compound & symmetry & system & method & result & measured \\
\hline
CuAu-type NbIr (101) surface & - & 9.1-Å-thick slab & HISS & calculated VBM–CBM gap 0.00 eV & bulk NbIr (phase not stated): band gap 0 eV (a metal, no gap) \\
BaScP$_2$O$_8$ & P$\bar{3}$m1, no. 164 & antimony substitutional on phosphorus (Sb$_\text{P}$), 1 of 6 replaced & r2SCAN+SOC & electronic DOS in a window of about ±0.4 eV centered on the Fermi energy 0.707 states/eV per atom & - \\
Ag$_2$HfCl$_6$ & P$\bar{3}$1m, no. 162 & 2D sheet, 4-layer & HSE06+D3 & calculated min. direct gap 4.157 eV & - \\
Nb$_2$ZnAl$_3$ & P6$_3$/mmc, no. 194 & - & LDA & electronic DOS in a window of about ±0.4 eV centered on the Fermi energy 0.396 states/eV per atom & - \\